At the r2SCAN+rVV10 level, interstitial N in Al2SbAs (P-4m2) (an ordered alloy) shows a Bader charge of the N atom (defect charge +1) of -2.08 e, a Bader charge of the N atom (defect charge 0) of -2.07 e, a Bader charge of the N atom (defect charge -2) of -2.47 e and a Bader charge of the N atom (defect charge -3) of -2.46 e.